| compound | space group | case | functional | remark | result |
|---|---|---|---|---|---|
| KPt2S3 | R-3m | F on S's site | r2SCAN with HSE06 band edges | - | unpaired-electron count n_unp at a net charge of +1 0.00; unpaired-electron count n_unp at a net charge of 0 1; unpaired-electron count n_unp at a net charge of -1 0.00 |
| B20 CoSi | - | phosphorus dissolved at low concentration | DFT-r2SCAN | it replaces Si; with a chemical potential of -0.96 eV for the replaced atom | dissolution energy from the elemental solute -0.42 eV |